First-principles data

At the r2SCAN level, Pr11Ni4In9 [Cmmm, No. 65] shows a g(EF) of 0.59 per eV per atom.
At the r2SCAN+rVV10 level, Ag3VSe2S2 [Cmm2, No. 35] shows a number of 4d electrons per silver atom in filled states of 9.7, an occupied Ag 4d band centre relative to the VBM of -4.18 eV, a number of 3d electrons per vanadium atom in filled states of 3.8, an occupied V 3d band centre relative to the VBM of -2.94 eV, a number of 4p electrons per selenium atom in filled states of 4.6 and an occupied Se 4p band centre relative to the VBM of -3.05 eV.